First-principles data

Within r²SCAN, a Ga atom (bonded to 5 O; 3.87 Å from the defect) at interstitial H (charge +1; as a hydroxyl; nearest metals Ga at 2.3 Å, Ga at 2.5 Å, Zn at 2.6 Å, In at 2.7 Å and Zn at 3.2 Å) in amorphous InGaZnO_x (In/Ga/Zn molar ratio 2/2/1) (remark: not checked against measurements; a learned potential made the glass; without the cell's charged background, about 0.2 eV higher per unit of positive charge; with the core hole its sign may differ) is found to have an initial-state Ga 1s binding energy relative to the average for gallium in the defect-free film of -0.23 eV and a ΔEB(Ga 1s, initial state) with respect to the same site in the defect-free cell of 0.07 eV.